Simulation summary

When AgInTeSe (I212121) is calculated with AMSET without the carriers' screening of phonons (r2SCAN's bands fitted to HSE06's, with spin-orbit coupling), the electron mobility at 600 K (AMSET) is 369 cm² V⁻¹ s⁻¹, the AMSET thermopower at n = 10¹⁹ cm⁻³ and T = 600 K is -125 μV K⁻¹, the electron mobility μ_e at 600 K along the second-highest-mobility axis (AMSET) is 376 cm² V⁻¹ s⁻¹, the 1/τ_POP (electrons, pure crystal, 600 K) is 39.7 per ps, the fraction of electron scattering due to polar phonons in the pure crystal at 600 K is 94 % and the electrical conductivity at an electron concentration of 10¹⁹ cm⁻³ and 600 K (AMSET) is 370 S/cm. We ran AMSET, without screening, in r2SCAN with spin-orbit coupling on CoSbS (P213) (temperature: 600, carriers: electrons, doping: 19) and found that its electron mobility at 600 K (AMSET) is 17 cm² V⁻¹ s⁻¹, its AMSET thermopower at n = 10¹⁹ cm⁻³ and T = 600 K is -569 μV K⁻¹ and its AMSET power factor at 600 K and optimal electron doping is 70.9 μW/(cm K²). We ran AMSET without the carriers' screening of phonons (r2SCAN's bands fitted to HSE06's, with spin-orbit coupling) on CsLuZnTe3 (No. 63) and found that its electron mobility at 600 K (AMSET) is 13 cm² V⁻¹ s⁻¹, its AMSET power factor at 600 K and optimal electron doping is 6.7 μW/(cm K²), its AMSET thermopower at n = 10¹⁹ cm⁻³ and T = 600 K is -381 μV K⁻¹, its maximum figure of merit zT under electron doping at 600 K using an assumed lattice thermal conductivity is 0.33, its electron mobility μ_e at 600 K along the second-highest-mobility axis (AMSET) is 5 cm² V⁻¹ s⁻¹ and its 1/τ_POP (electrons, pure crystal, 600 K) is 286.8 per ps. We ran AMSET without the carriers' screening of phonons (r2SCAN's bands fitted to HSE06's, with spin-orbit coupling) on chalcopyrite BeSiAs2 (No. 122) and found that its electron mobility at 600 K (AMSET) is 250 cm² V⁻¹ s⁻¹, its AMSET power factor at 600 K and optimal electron doping is 60.3 μW/(cm K²), its AMSET thermopower at n = 10¹⁹ cm⁻³ and T = 600 K is -397 μV K⁻¹, its maximum figure of merit zT under electron doping at 600 K using an assumed lattice thermal conductivity is 1.68, its electron mobility μ_e at 600 K along the second-highest-mobility axis (AMSET) is 227 cm² V⁻¹ s⁻¹ and its 1/τ_POP (electrons, pure crystal, 600 K) is 15.5 per ps. We ran AMSET without the carriers' screening of phonons (r2SCAN's bands fitted to HSE06's, with spin-orbit coupling) on Na5InS4 (No. 11) and found that its electron mobility at 600 K (AMSET) is 16 cm² V⁻¹ s⁻¹, its AMSET power factor at 600 K and optimal electron doping is 1.7 μW/(cm K²), its AMSET thermopower at n = 10¹⁹ cm⁻³ and T = 600 K is -235 μV K⁻¹, its maximum figure of merit zT under electron doping at 600 K using an assumed lattice thermal conductivity is 0.09, its electron mobility μ_e at 600 K along the second-highest-mobility axis (AMSET) is 17 cm² V⁻¹ s⁻¹ and its 1/τ_POP (electrons, pure crystal, 600 K) is 329.9 per ps. We ran AMSET, without screening, in r2SCAN with spin-orbit coupling on Cu2MgGeTe4 (No. 121) (temperature: 600, carriers: electrons, doping: 19) and found that its electron mobility at 600 K (AMSET) is 128 cm² V⁻¹ s⁻¹ and its AMSET thermopower at n = 10¹⁹ cm⁻³ and T = 600 K is -225 μV K⁻¹. When CuBS2 (No. 122) is calculated with AMSET without the carriers' screening of phonons (r2SCAN's bands fitted to HSE06's, with spin-orbit coupling), the electron mobility at 600 K (AMSET) is 153 cm² V⁻¹ s⁻¹, the AMSET power factor at 600 K and optimal electron doping is 26.9 μW/(cm K²), the AMSET thermopower at n = 10¹⁹ cm⁻³ and T = 600 K is -289 μV K⁻¹, the maximum figure of merit zT under electron doping at 600 K using an assumed lattice thermal conductivity is 0.57, the electron mobility μ_e at 600 K along the second-highest-mobility axis (AMSET) is 175 cm² V⁻¹ s⁻¹ and the 1/τ_POP (electrons, pure crystal, 600 K) is 24.2 per ps. When Cs2PtS2 (No. 71) is calculated with AMSET without the carriers' screening of phonons (r2SCAN's bands fitted to HSE06's, with spin-orbit coupling), the electron mobility at 600 K (AMSET) is 2 cm² V⁻¹ s⁻¹, the AMSET power factor at 600 K and optimal electron doping is 10.6 μW/(cm K²), the AMSET thermopower at n = 10¹⁹ cm⁻³ and T = 600 K is -574 μV K⁻¹, the maximum figure of merit zT under electron doping at 600 K using an assumed lattice thermal conductivity is 0.49, the electron mobility μ_e at 600 K along the second-highest-mobility axis (AMSET) is 1 cm² V⁻¹ s⁻¹ and the 1/τ_POP (electrons, pure crystal, 600 K) is 561.3 per ps. When strontianite (strontium carbonate) (No. 62) is calculated with AMSET without the carriers' screening of phonons (r2SCAN's bands fitted to HSE06's, with spin-orbit coupling), the electron mobility at 600 K (AMSET) is 2 cm² V⁻¹ s⁻¹, the AMSET power factor at 600 K and optimal electron doping is 1.1 μW/(cm K²), the AMSET thermopower at n = 10¹⁹ cm⁻³ and T = 600 K is -361 μV K⁻¹, the maximum figure of merit zT under electron doping at 600 K using an assumed lattice thermal conductivity is 0.06, the electron mobility μ_e at 600 K along the second-highest-mobility axis (AMSET) is 2 cm² V⁻¹ s⁻¹ and the 1/τ_POP (electrons, pure crystal, 600 K) is 762.4 per ps. When ZnInAsTe (No. 160) is calculated with AMSET without the carriers' screening of phonons (r2SCAN's bands fitted to HSE06's, with spin-orbit coupling), the electron mobility at 600 K (AMSET) is 928 cm² V⁻¹ s⁻¹, the AMSET thermopower at n = 10¹⁹ cm⁻³ and T = 600 K is -95 μV K⁻¹, the electron mobility μ_e at 600 K along the second-highest-mobility axis (AMSET) is 1046 cm² V⁻¹ s⁻¹, the 1/τ_POP (electrons, pure crystal, 600 K) is 23.4 per ps, the fraction of electron scattering due to polar phonons in the pure crystal at 600 K is 95 % and the AMSET n-type PF_best/PF_worst at 600 K and the optimal doping for the best axis is 1.4. We ran AMSET without the carriers' screening of phonons (r2SCAN's bands fitted to HSE06's, with spin-orbit coupling) on BaSe2S (No. 113) and found that its electron mobility at 600 K (AMSET) is 10 cm² V⁻¹ s⁻¹, its AMSET power factor at 600 K and optimal electron doping is 4.2 μW/(cm K²), its AMSET thermopower at n = 10¹⁹ cm⁻³ and T = 600 K is -359 μV K⁻¹, its maximum figure of merit zT under electron doping at 600 K using an assumed lattice thermal conductivity is 0.21, its electron mobility μ_e at 600 K along the second-highest-mobility axis (AMSET) is 11 cm² V⁻¹ s⁻¹ and its 1/τ_POP (electrons, pure crystal, 600 K) is 303.3 per ps. We ran AMSET, without screening, in r2SCAN with spin-orbit coupling on Bi2OSe2 (No. 129) (temperature: 600, carriers: electrons, doping: 19) and found that its electron mobility at 600 K (AMSET) is 78 cm² V⁻¹ s⁻¹, its AMSET thermopower at n = 10¹⁹ cm⁻³ and T = 600 K is -272 μV K⁻¹ and its AMSET power factor at 600 K and optimal electron doping is 16.3 μW/(cm K²).